Crystal & Symmetry & System & Functional & Remark & Result \\
\hline
4H-SiC & P6_3mc & Na(Si), 4H structure, k site of the Si sublattice, defect charge -3, 1e20 defects per cm³, phonon-carrier scattering excluded & PBEsol (partly with r2SCAN force constants) + T-matrix and Boltzmann transport & the same calculation in r2SCAN missed its lab check on dopants that give free carriers; the defect's scattering is probably a little low; from a small supercell, whose images affect the defect strongly & mean phonon-defect scattering rate τ⁻¹ at 2 THz from the force-constant perturbation V_K alone 0.31 ns⁻¹; mean phonon-defect scattering rate τ⁻¹ at 3 THz from the force-constant perturbation V_K alone 1.8 ns⁻¹; mean phonon-defect scattering rate τ⁻¹ at 4 THz from the force-constant perturbation V_K alone 11 ns⁻¹; mean phonon-defect scattering rate τ⁻¹ at 6 THz from the force-constant perturbation V_K alone 210 ns⁻¹; mean phonon-defect scattering rate τ⁻¹ at 8 THz from the force-constant perturbation V_K alone 110 ns⁻¹; mean phonon-defect scattering rate τ⁻¹ at 12 THz from the force-constant perturbation V_K alone 110 ns⁻¹ \\
MgO & Fm-3m & Co on Mg's site, neutral, 3 unpaired electrons, 1e20 defects/cm³ & HSE06 (partly with r2SCAN force constants) + T-matrix and Boltzmann transport & the same calculation in r2SCAN missed its lab check; leaves out scattering by the defect's spin or reorientation & mean phonon-defect scattering rate τ⁻¹ at 2 THz from the force-constant perturbation V_K alone 0.038 ns⁻¹; mean phonon-defect scattering rate τ⁻¹ at 3 THz from the force-constant perturbation V_K alone 0.19 ns⁻¹; mean phonon-defect scattering rate τ⁻¹ at 4 THz from the force-constant perturbation V_K alone 0.63 ns⁻¹; mean phonon-defect scattering rate τ⁻¹ at 6 THz from the force-constant perturbation V_K alone 3.6 ns⁻¹; mean phonon-defect scattering rate τ⁻¹ at 8 THz from the force-constant perturbation V_K alone 20 ns⁻¹; mean phonon-defect scattering rate τ⁻¹ at 12 THz from the force-constant perturbation V_K alone 32 ns⁻¹ \\
wurtzite AlN & P63mc & Ga on Al's site, neutral, 1e20 defects/cm³ & PBEsol (partly with r2SCAN force constants) + T-matrix and Boltzmann transport & the same calculation in r2SCAN missed its lab check & mean phonon-defect scattering rate τ⁻¹ at 2 THz from the force-constant perturbation V_K alone 0.0064 ns⁻¹; mean phonon-defect scattering rate τ⁻¹ at 3 THz from the force-constant perturbation V_K alone 0.033 ns⁻¹; mean phonon-defect scattering rate τ⁻¹ at 4 THz from the force-constant perturbation V_K alone 0.11 ns⁻¹; mean phonon-defect scattering rate τ⁻¹ at 6 THz from the force-constant perturbation V_K alone 1.2 ns⁻¹; mean phonon-defect scattering rate τ⁻¹ at 8 THz from the force-constant perturbation V_K alone 5.9 ns⁻¹; mean phonon-defect scattering rate τ⁻¹ at 12 THz from the force-constant perturbation V_K alone 4.7 ns⁻¹ \\
sapphire (Al2O3) & - & P(O), charge state +5, off-site P (interstitial–vacancy-like), free-carrier scattering neglected, defect concentration 1×10²⁰ cm⁻³ & PBEsol (partly with r2SCAN force constants) + T-matrix and Boltzmann transport & the same calculation in r2SCAN missed its lab check on dopants that give free carriers; the defect's scattering is probably a little low & mean phonon-defect scattering rate τ⁻¹ at 2 THz from the force-constant perturbation V_K alone 5.5 ns⁻¹; mean phonon-defect scattering rate τ⁻¹ at 3 THz from the force-constant perturbation V_K alone 36 ns⁻¹; mean phonon-defect scattering rate τ⁻¹ at 4 THz from the force-constant perturbation V_K alone 290 ns⁻¹; mean phonon-defect scattering rate τ⁻¹ at 6 THz from the force-constant perturbation V_K alone 350 ns⁻¹; mean phonon-defect scattering rate τ⁻¹ at 8 THz from the force-constant perturbation V_K alone 320 ns⁻¹; mean phonon-defect scattering rate τ⁻¹ at 12 THz from the force-constant perturbation V_K alone 320 ns⁻¹ \\
α-Ga2O3 & R-3c & Hf on Ga's site, charge +1, no free-carrier scattering, 1e20 defects/cm³ & HSE06 (partly with r2SCAN force constants) + T-matrix and Boltzmann transport & the same calculation in r2SCAN missed its lab check on dopants that give free carriers; the defect's scattering is probably a little low & mean phonon-defect scattering rate τ⁻¹ at 1.5 THz from the force-constant perturbation V_K alone 0.37 ns⁻¹; mean phonon-defect scattering rate τ⁻¹ at 2 THz from the force-constant perturbation V_K alone 1.4 ns⁻¹; mean phonon-defect scattering rate τ⁻¹ at 3 THz from the force-constant perturbation V_K alone 11 ns⁻¹; mean phonon-defect scattering rate τ⁻¹ at 4 THz from the force-constant perturbation V_K alone 43 ns⁻¹; mean phonon-defect scattering rate τ⁻¹ at 6 THz from the force-constant perturbation V_K alone 24 ns⁻¹; mean phonon-defect scattering rate τ⁻¹ at 8 THz from the force-constant perturbation V_K alone 81 ns⁻¹ \\
diamond cubic Si & - & W(i), charge state 0, 1×10²⁰ defects per cm³ & HSE06 (partly with r2SCAN force constants) + T-matrix and Boltzmann transport & the same calculation in r2SCAN missed its lab check; from a small supercell, whose images affect the defect strongly & mean phonon-defect scattering rate τ⁻¹ at 1 THz from the force-constant perturbation V_K alone 0.034 ns⁻¹; mean phonon-defect scattering rate τ⁻¹ at 1.5 THz from the force-constant perturbation V_K alone 0.21 ns⁻¹; mean phonon-defect scattering rate τ⁻¹ at 2 THz from the force-constant perturbation V_K alone 0.96 ns⁻¹; mean phonon-defect scattering rate τ⁻¹ at 3 THz from the force-constant perturbation V_K alone 27 ns⁻¹; mean phonon-defect scattering rate τ⁻¹ at 4 THz from the force-constant perturbation V_K alone 160 ns⁻¹; mean phonon-defect scattering rate τ⁻¹ at 6 THz from the force-constant perturbation V_K alone 160 ns⁻¹ \\
cubic BAs & F-43m & Se(As), 1E20 defects/cc, defect charge +1, free-carrier scattering off & r2SCAN + T-matrix and Boltzmann transport & this method missed its lab check on dopants that give free carriers & mean phonon-defect scattering rate τ⁻¹ at 1.5 THz from the force-constant perturbation V_K alone 0.0077 ns⁻¹; mean phonon-defect scattering rate τ⁻¹ at 2 THz from the force-constant perturbation V_K alone 0.024 ns⁻¹; mean phonon-defect scattering rate τ⁻¹ at 3 THz from the force-constant perturbation V_K alone 0.12 ns⁻¹; mean phonon-defect scattering rate τ⁻¹ at 4 THz from the force-constant perturbation V_K alone 0.52 ns⁻¹; mean phonon-defect scattering rate τ⁻¹ at 6 THz from the force-constant perturbation V_K alone 2.2 ns⁻¹; mean phonon-defect scattering rate τ⁻¹ at 8 THz from the force-constant perturbation V_K alone 7.8 ns⁻¹ \\
β-Si3N4 & P6_3/m & Ge(Si), charge state 0, 1×10²⁰ defects per cm³ & HSE06 (partly with r2SCAN force constants) + T-matrix and Boltzmann transport & the same calculation in r2SCAN missed its lab check; this method makes the pure crystal's conductivity far too high & mean phonon-defect scattering rate τ⁻¹ at 2 THz from the force-constant perturbation V_K alone 0.045 ns⁻¹; mean phonon-defect scattering rate τ⁻¹ at 3 THz from the force-constant perturbation V_K alone 0.65 ns⁻¹; mean phonon-defect scattering rate τ⁻¹ at 4 THz from the force-constant perturbation V_K alone 0.99 ns⁻¹; mean phonon-defect scattering rate τ⁻¹ at 6 THz from the force-constant perturbation V_K alone 5.3 ns⁻¹; mean phonon-defect scattering rate τ⁻¹ at 8 THz from the force-constant perturbation V_K alone 28 ns⁻¹; mean phonon-defect scattering rate τ⁻¹ at 12 THz from the force-constant perturbation V_K alone 48 ns⁻¹ \\
zinc-blende InP & - & Sn(In), 1E20 defects/cc, defect charge +1, free-carrier scattering off & r2SCAN + T-matrix and Boltzmann transport & this method missed its lab check on dopants that give free carriers; the defect's scattering is probably a little low & mean phonon-defect scattering rate τ⁻¹ at 0.5 THz from the force-constant perturbation V_K alone 0.0037 ns⁻¹; mean phonon-defect scattering rate τ⁻¹ at 1 THz from the force-constant perturbation V_K alone 0.078 ns⁻¹; mean phonon-defect scattering rate τ⁻¹ at 1.5 THz from the force-constant perturbation V_K alone 1.3 ns⁻¹; mean phonon-defect scattering rate τ⁻¹ at 2 THz from the force-constant perturbation V_K alone 14 ns⁻¹; mean phonon-defect scattering rate τ⁻¹ at 3 THz from the force-constant perturbation V_K alone 30 ns⁻¹ \\
diamond (C) & - & Ti(i), charge state 0, 1×10²⁰ defects per cm³ & PBEsol (partly with r2SCAN force constants) + T-matrix and Boltzmann transport & the same calculation in r2SCAN missed its lab check; from a small supercell, whose images affect the defect strongly & mean phonon-defect scattering rate τ⁻¹ at 4 THz from the force-constant perturbation V_K alone 0.45 ns⁻¹; mean phonon-defect scattering rate τ⁻¹ at 6 THz from the force-constant perturbation V_K alone 2.4 ns⁻¹; mean phonon-defect scattering rate τ⁻¹ at 8 THz from the force-constant perturbation V_K alone 8.6 ns⁻¹; mean phonon-defect scattering rate τ⁻¹ at 12 THz from the force-constant perturbation V_K alone 67 ns⁻¹; mean phonon-defect scattering rate τ⁻¹ at 16 THz from the force-constant perturbation V_K alone 220 ns⁻¹; mean phonon-defect scattering rate τ⁻¹ at 24 THz from the force-constant perturbation V_K alone 230 ns⁻¹ \\
diamond-cubic Ge & - & O(Ge), charge state -2, off-site O (interstitial–vacancy-like), free-carrier scattering neglected, defect concentration 1×10²⁰ cm⁻³ & HSE06 (partly with r2SCAN force constants) + T-matrix and Boltzmann transport & the same calculation in r2SCAN missed its lab check on dopants that give free carriers; rough, as its electronic state depends on the k-points; rough, as an atom is too loosely held to be harmonic; rough, as it relaxed to another structure than r2SCAN's; that move may be an artifact of one k-point & mean phonon-defect scattering rate τ⁻¹ at 0.5 THz from the force-constant perturbation V_K alone 0.24 ns⁻¹; mean phonon-defect scattering rate τ⁻¹ at 1 THz from the force-constant perturbation V_K alone 19 ns⁻¹; mean phonon-defect scattering rate τ⁻¹ at 1.5 THz from the force-constant perturbation V_K alone 96 ns⁻¹; mean phonon-defect scattering rate τ⁻¹ at 2 THz from the force-constant perturbation V_K alone 120 ns⁻¹; mean phonon-defect scattering rate τ⁻¹ at 3 THz from the force-constant perturbation V_K alone 97 ns⁻¹; mean phonon-defect scattering rate τ⁻¹ at 4 THz from the force-constant perturbation V_K alone 92 ns⁻¹ \\
wurtzite InN & P63mc & Sn on In's site, charge +1, no free-carrier scattering, 1e20 defects/cm³ & PBEsol (partly with r2SCAN force constants) + T-matrix and Boltzmann transport & the same calculation in r2SCAN missed its lab check on dopants that give free carriers; the defect's scattering is probably a little low; the host's gap nearly or wholly closes in this functional & mean phonon-defect scattering rate τ⁻¹ at 0.5 THz from the force-constant perturbation V_K alone 0.0033 ns⁻¹; mean phonon-defect scattering rate τ⁻¹ at 1 THz from the force-constant perturbation V_K alone 0.052 ns⁻¹; mean phonon-defect scattering rate τ⁻¹ at 1.5 THz from the force-constant perturbation V_K alone 0.26 ns⁻¹; mean phonon-defect scattering rate τ⁻¹ at 2 THz from the force-constant perturbation V_K alone 0.91 ns⁻¹; mean phonon-defect scattering rate τ⁻¹ at 3 THz from the force-constant perturbation V_K alone 6.8 ns⁻¹; mean phonon-defect scattering rate τ⁻¹ at 4 THz from the force-constant perturbation V_K alone 9.5 ns⁻¹ \\
wurtzite GaN & - & O(i), net charge +1, 1 unpaired e⁻, 1E20 defects/cc, free-carrier scattering omitted & r2SCAN + T-matrix and Boltzmann transport & this method missed its lab check on dopants that give free carriers; the defect's scattering is probably a little low; leaves out scattering by the defect's spin or reorientation & mean phonon-defect scattering rate τ⁻¹ at 1 THz from the force-constant perturbation V_K alone 0.048 ns⁻¹; mean phonon-defect scattering rate τ⁻¹ at 1.5 THz from the force-constant perturbation V_K alone 0.28 ns⁻¹; mean phonon-defect scattering rate τ⁻¹ at 2 THz from the force-constant perturbation V_K alone 1.1 ns⁻¹; mean phonon-defect scattering rate τ⁻¹ at 3 THz from the force-constant perturbation V_K alone 13 ns⁻¹; mean phonon-defect scattering rate τ⁻¹ at 4 THz from the force-constant perturbation V_K alone 62 ns⁻¹; mean phonon-defect scattering rate τ⁻¹ at 6 THz from the force-constant perturbation V_K alone 38 ns⁻¹ \\
zinc-blende GaP & - & La(Ga), charge state 0, 1×10²⁰ defects per cm³ & PBEsol (partly with r2SCAN force constants) + T-matrix and Boltzmann transport & the same calculation in r2SCAN missed its lab check; from a small supercell, whose images affect the defect strongly; rough, as an atom is too loosely held to be harmonic & mean phonon-defect scattering rate τ⁻¹ at 0.5 THz from the force-constant perturbation V_K alone 0.44 ns⁻¹; mean phonon-defect scattering rate τ⁻¹ at 1 THz from the force-constant perturbation V_K alone 160 ns⁻¹; mean phonon-defect scattering rate τ⁻¹ at 1.5 THz from the force-constant perturbation V_K alone 27 ns⁻¹; mean phonon-defect scattering rate τ⁻¹ at 2 THz from the force-constant perturbation V_K alone 53 ns⁻¹; mean phonon-defect scattering rate τ⁻¹ at 3 THz from the force-constant perturbation V_K alone 71 ns⁻¹ \\
ZB GaAs & - & Ni(i), charge state 0, 1×10²⁰ defects per cm³ & HSE06 (partly with r2SCAN force constants) + T-matrix and Boltzmann transport & the same calculation in r2SCAN missed its lab check & mean phonon-defect scattering rate τ⁻¹ at 0.5 THz from the force-constant perturbation V_K alone 0.012 ns⁻¹; mean phonon-defect scattering rate τ⁻¹ at 1 THz from the force-constant perturbation V_K alone 0.25 ns⁻¹; mean phonon-defect scattering rate τ⁻¹ at 1.5 THz from the force-constant perturbation V_K alone 2.7 ns⁻¹; mean phonon-defect scattering rate τ⁻¹ at 2 THz from the force-constant perturbation V_K alone 34 ns⁻¹; mean phonon-defect scattering rate τ⁻¹ at 3 THz from the force-constant perturbation V_K alone 44 ns⁻¹; mean phonon-defect scattering rate τ⁻¹ at 4 THz from the force-constant perturbation V_K alone 24 ns⁻¹ \\
c-BN & - & Co(B), q = -1, S = 3/2, without phonon–carrier scattering, n_def = 1×10²⁰ cm⁻³ & r2SCAN + T-matrix and Boltzmann transport & this method missed its lab check on dopants that give free carriers; the defect's scattering is probably a little low; leaves out scattering by the defect's spin or reorientation & mean phonon-defect scattering rate τ⁻¹ at 3 THz from the force-constant perturbation V_K alone 0.088 ns⁻¹; mean phonon-defect scattering rate τ⁻¹ at 4 THz from the force-constant perturbation V_K alone 0.29 ns⁻¹; mean phonon-defect scattering rate τ⁻¹ at 6 THz from the force-constant perturbation V_K alone 1.7 ns⁻¹; mean phonon-defect scattering rate τ⁻¹ at 8 THz from the force-constant perturbation V_K alone 7.4 ns⁻¹; mean phonon-defect scattering rate τ⁻¹ at 12 THz from the force-constant perturbation V_K alone 120 ns⁻¹; mean phonon-defect scattering rate τ⁻¹ at 16 THz from the force-constant perturbation V_K alone 130 ns⁻¹ \\